1. (Mg, V)-codoped w-AlN with Mg on 33.3% and V on 16.7% of cation sites, stress-free, one quasi-random Al24Mg16V8N48 cell, single domain: r2SCAN+rVV10 (remark: functionals disagree widely) clamped-ion piezoelectric constant e33 -0.53 C/m², internal-strain part of the piezoelectric constant e33 2.66 C/m²
2. wurtzite AlN with In on 8.33% of the cation sites and La on 8.33% of the cation sites, stress-free, one quasi-random Al40In4La4N48 cell, single domain: r2SCAN+rVV10 clamped-ion piezoelectric constant e33 -0.57 C/m², internal-strain part of the piezoelectric constant e33 2.03 C/m², clamped-ion elastic constant C33 419 GPa
3. wurtzite-structure Ga0.75Sc0.25N with 4.17% of its cation sites occupied by Y, stress-free, one quasi-random Ga34Sc12Y2N48 cell, single domain: r2SCAN+rVV10 clamped-ion piezoelectric constant e33 -0.86 C/m², internal-strain part of the piezoelectric constant e33 2.57 C/m², clamped-ion elastic constant C33 367 GPa
4. polar Pca2₁ HfO2 containing Sr on 3.12% of cation sites together with compensating O-site vacancies on 1.56% of O sites, (001) film at -2% biaxial strain, one quasi-random Hf31SrO63 cell, single domain, axis 1 the long one and 3 along the polarization as counted from fluorite: r2SCAN+rVV10 clamped-ion piezoelectric constant e33 0.61 C/m², internal-strain part of the piezoelectric constant e33 -1.50 C/m², clamped-ion elastic constant C33 458 GPa
5. wurtzite AlN with La on 8.33% of the cation sites, (0001) film at +3% biaxial strain, one quasi-random Al44La4N48 cell, single domain: r2SCAN+rVV10 clamped-ion piezoelectric constant e33 -0.37 C/m², internal-strain part of the piezoelectric constant e33 2.54 C/m², clamped-ion elastic constant C33 386 GPa
6. ZrO2:Ce (Pca2₁, Ce on 9.38% of cation sites), stress-free, one quasi-random Zr29Ce3O64 cell, single domain, axis 1 the long one and 3 along the polarization as counted from fluorite: r2SCAN+rVV10 clamped-ion piezoelectric constant e33 0.65 C/m², internal-strain part of the piezoelectric constant e33 -2.49 C/m², clamped-ion elastic constant C33 415 GPa
7. polar orthorhombic (Pca21) HfO2 with Gd on 12.5% of the cation sites and compensating vacancies on 3.12% of the O sites, (001) film at -2% biaxial strain, one quasi-random Hf28Gd4O62 cell, single domain, axis 1 the long one and 3 along the polarization as counted from fluorite: r2SCAN+rVV10 (remark: functionals disagree widely) clamped-ion piezoelectric constant e33 0.53 C/m², internal-strain part of the piezoelectric constant e33 -1.04 C/m²
8. polar orthorhombic (Pca21) Hf0.5Zr0.5O2 with Ca on 6.25% of the cation sites and W on 6.25% of the cation sites, stress-free, one quasi-random Hf14Zr14Ca2W2O64 cell, single domain, axis 1 the long one and 3 along the polarization as counted from fluorite: r2SCAN+rVV10 clamped-ion piezoelectric constant e33 0.63 C/m², internal-strain part of the piezoelectric constant e33 -2.23 C/m², clamped-ion elastic constant C33 435 GPa
9. polar orthorhombic (Pca21) HfO2, (001) film at +3% biaxial strain, single domain, axis 1 the long one and 3 along the polarization as counted from fluorite: r2SCAN+rVV10 clamped-ion piezoelectric constant e33 0.55 C/m², internal-strain part of the piezoelectric constant e33 -3.01 C/m², clamped-ion elastic constant C33 425 GPa
10. nitrogen-doped polar orthorhombic HfO2 (space group Pca2_1), N on 3.12% of anion sites, compensating V_O on 1.56% of O sites, (111) film at 0% biaxial strain, Hf32O61N2 cell, single domain, axis 1 the long one and 3 along the polarization as counted from fluorite: r2SCAN+rVV10 clamped-ion piezoelectric constant e33 0.59 C/m², internal-strain part of the piezoelectric constant e33 -1.72 C/m², clamped-ion elastic constant C33 455 GPa
11. B4 Zn0.67Mg0.33O with 6.25 uncompensated O vacancies per 100 O sites, stress-free, one quasi-random Zn32Mg16O45 cell, single domain: r2SCAN+rVV10 clamped-ion piezoelectric constant e33 -0.48 C/m², internal-strain part of the piezoelectric constant e33 1.85 C/m², clamped-ion elastic constant C33 287 GPa
12. wurtzite-structure AlN with 8.33% of its cation sites occupied by Er, stress-free, one quasi-random Al44Er4N48 cell, single domain: r2SCAN+rVV10 clamped-ion piezoelectric constant e33 -0.46 C/m², internal-strain part of the piezoelectric constant e33 2.15 C/m², clamped-ion elastic constant C33 440 GPa
13. (Ca, Ti)-codoped w-AlN with Ca on 16.7% and Ti on 16.7% of cation sites, stress-free, one quasi-random Al32Ca8Ti8N48 cell, single domain: r2SCAN+rVV10 clamped-ion piezoelectric constant e33 -0.59 C/m², internal-strain part of the piezoelectric constant e33 2.08 C/m², clamped-ion elastic constant C33 376 GPa
14. (Sr, Ge)-codoped w-GaN with Sr on 12.5% and Ge on 12.5% of cation sites, stress-free, one quasi-random Ga36Sr6Ge6N48 cell, single domain: r2SCAN+rVV10 clamped-ion piezoelectric constant e33 -0.79 C/m², internal-strain part of the piezoelectric constant e33 1.51 C/m², clamped-ion elastic constant C33 397 GPa
15. Li-doped wurtzite ZnO with 8.33% cation substitution and compensating O vacancies on 4.17% of O sites, stress-free, one quasi-random Zn44Li4O46 cell, single domain: r2SCAN+rVV10 clamped-ion piezoelectric constant e33 -0.61 C/m², internal-strain part of the piezoelectric constant e33 1.92 C/m², clamped-ion elastic constant C33 299 GPa
16. polar Pca2₁ ZrO2 containing Y on 6.25% of cation sites together with compensating O-site vacancies on 1.56% of O sites, (111) film at -3% biaxial strain, one quasi-random Zr30Y2O63 cell, single domain, axis 1 the long one and 3 along the polarization as counted from fluorite: r2SCAN+rVV10 clamped-ion piezoelectric constant e33 0.62 C/m², internal-strain part of the piezoelectric constant e33 -3.50 C/m², clamped-ion elastic constant C33 454 GPa
17. wurtzite-structure AlN with 16.7% of its cation sites occupied by B, (0001) film at +1% biaxial strain, one quasi-random Al40B8N48 cell, single domain: r2SCAN+rVV10 clamped-ion piezoelectric constant e33 -0.42 C/m², internal-strain part of the piezoelectric constant e33 1.93 C/m², clamped-ion elastic constant C33 499 GPa
18. (Ca, Zr)-codoped w-AlN with Ca on 12.5% and Zr on 12.5% of cation sites, stress-free, one quasi-random Al36Ca6Zr6N48 cell, single domain: r2SCAN+rVV10 clamped-ion piezoelectric constant e33 -0.48 C/m², internal-strain part of the piezoelectric constant e33 2.49 C/m², clamped-ion elastic constant C33 389 GPa
19. wurtzite-structure GaN with 4.17% of its cation sites occupied by B, (0001) film at -1% biaxial strain, one quasi-random Ga46B2N48 cell, single domain: r2SCAN+rVV10 clamped-ion piezoelectric constant e33 -0.90 C/m², internal-strain part of the piezoelectric constant e33 1.52 C/m², clamped-ion elastic constant C33 497 GPa
20. polar orthorhombic (Pca21) Hf0.5Zr0.5O2 with Y on 6.25% of the cation sites and Ta on 6.25% of the cation sites, (001) film at +2% biaxial strain, one quasi-random Hf14Zr14Y2Ta2O64 cell, single domain, axis 1 the long one and 3 along the polarization as counted from fluorite: r2SCAN+rVV10 clamped-ion piezoelectric constant e33 0.59 C/m², internal-strain part of the piezoelectric constant e33 -2.86 C/m², clamped-ion elastic constant C33 420 GPa
21. polar orthorhombic (Pca21) ZrO2 with N on 3.12% of the anion sites and F on 3.12% of the anion sites, stress-free, Zr32O60N2F2 cell, single domain, axis 1 the long one and 3 along the polarization as counted from fluorite: r2SCAN+rVV10 clamped-ion piezoelectric constant e33 0.62 C/m², internal-strain part of the piezoelectric constant e33 -1.96 C/m², clamped-ion elastic constant C33 423 GPa
22. wurtzite GaN with Yb on 4.17% of the cation sites, stress-free, one quasi-random Ga46Yb2N48 cell, single domain: r2SCAN+rVV10 clamped-ion piezoelectric constant e33 -0.87 C/m², internal-strain part of the piezoelectric constant e33 1.76 C/m², clamped-ion elastic constant C33 447 GPa
23. wurtzite-structure ZnO with 33.3% of its cation sites occupied by Mg, (0001) film at -3% biaxial strain, one quasi-random Zn32Mg16O48 cell, single domain: r2SCAN+rVV10 clamped-ion piezoelectric constant e33 -0.56 C/m², internal-strain part of the piezoelectric constant e33 1.60 C/m², clamped-ion elastic constant C33 346 GPa
24. (Zn, Zr)-codoped w-GaN with Zn on 25% and Zr on 25% of cation sites, stress-free, one quasi-random Ga24Zn12Zr12N48 cell, single domain: r2SCAN+rVV10 clamped-ion piezoelectric constant e33 -0.91 C/m², internal-strain part of the piezoelectric constant e33 3.65 C/m², clamped-ion elastic constant C33 369 GPa
25. wurtzite AlN with Be on 16.7% of the cation sites and Si on 16.7% of the cation sites, stress-free, one quasi-random Al32Be8Si8N48 cell, single domain: r2SCAN+rVV10 clamped-ion piezoelectric constant e33 -0.48 C/m², internal-strain part of the piezoelectric constant e33 1.75 C/m², clamped-ion elastic constant C33 510 GPa
26. polar Pca2₁ ZrO2 containing Gd on 6.25% of cation sites together with compensating O-site vacancies on 1.56% of O sites, (001) film at +3% biaxial strain, one quasi-random Zr30Gd2O63 cell, single domain, axis 1 the long one and 3 along the polarization as counted from fluorite: r2SCAN+rVV10 clamped-ion piezoelectric constant e33 0.53 C/m², internal-strain part of the piezoelectric constant e33 -2.75 C/m², clamped-ion elastic constant C33 388 GPa
27. polar orthorhombic (Pca21) ZrO2 with Y on 3.12% of the cation sites and F on 1.56% of the anion sites, stress-free, one quasi-random Zr31YO63F cell, single domain, axis 1 the long one and 3 along the polarization as counted from fluorite: r2SCAN+rVV10 clamped-ion piezoelectric constant e33 0.64 C/m², internal-strain part of the piezoelectric constant e33 -2.25 C/m², clamped-ion elastic constant C33 417 GPa
28. wurtzite-structure GaN with 8.33% of its cation sites occupied by In, (0001) film at +2% biaxial strain, one quasi-random Ga44In4N48 cell, single domain: r2SCAN+rVV10 clamped-ion piezoelectric constant e33 -0.79 C/m², internal-strain part of the piezoelectric constant e33 1.88 C/m², clamped-ion elastic constant C33 418 GPa
29. (Zn, Hf)-codoped w-GaN with Zn on 8.33% and Hf on 8.33% of cation sites, (0001) film at 0% biaxial strain, one quasi-random Ga40Zn4Hf4N48 cell, single domain: r2SCAN+rVV10 clamped-ion piezoelectric constant e33 -0.90 C/m², internal-strain part of the piezoelectric constant e33 2.09 C/m², clamped-ion elastic constant C33 431 GPa
30. Mg-doped polar orthorhombic (Pca2_1) Hf0.5Zr0.5O2 with Mg on 3.12% of cation sites, compensating vacancies on 1.56% and uncompensated vacancies on 3.12% of the O sites, stress-free, one quasi-random Zr16Hf15MgO61 cell, single domain, axis 1 the long one and 3 along the polarization as counted from fluorite: r2SCAN+rVV10 clamped-ion piezoelectric constant e33 0.60 C/m², internal-strain part of the piezoelectric constant e33 -1.95 C/m², clamped-ion elastic constant C33 426 GPa
31. polar Pca2₁ ZrO2 containing Ba on 3.12% of cation sites together with compensating O-site vacancies on 1.56% of O sites, (111) film at -3% biaxial strain, one quasi-random Zr31BaO63 cell, single domain, axis 1 the long one and 3 along the polarization as counted from fluorite: r2SCAN+rVV10 clamped-ion piezoelectric constant e33 0.59 C/m², internal-strain part of the piezoelectric constant e33 -3.49 C/m², clamped-ion elastic constant C33 435 GPa
32. wurtzite-structure AlN with 4.17% of its cation sites occupied by Er, stress-free, one quasi-random Al46Er2N48 cell, single domain: r2SCAN+rVV10 clamped-ion piezoelectric constant e33 -0.45 C/m², internal-strain part of the piezoelectric constant e33 2.02 C/m², clamped-ion elastic constant C33 456 GPa